{"compound": "KAu3Sn3", "space_group": "Pmmn", "system": "(100) slab, 7.0 Å thick film", "method": "hybrid DFT (HSE06)", "remark": "doubtful: it includes the strain energy of another functional's geometry", "surface formation energy [J m-2]": 0.5}
{"compound": "Nb2CuCS2", "space_group": "P3m1", "system": "(11-20) slab, 10.0 Å thick film", "method": "DFT-LDA", "remark": "doubtful: it includes the strain energy of another functional's geometry", "surface formation energy [J m-2]": 1.8}
{"compound": "Pb2SnS3", "space_group": "Pmmn", "system": "(010) slab, 12.4 Å thick film", "method": "BLYP", "remark": "doubtful: it includes the strain energy of another functional's geometry", "surface formation energy [J m-2]": 0.1}
{"compound": "Li2BaGeO4", "space_group": "I-42m", "system": "(100) slab, 5.4 Å thick film", "method": "rigid-ion Morse (force field)", "surface formation energy [J m-2]": 0.8}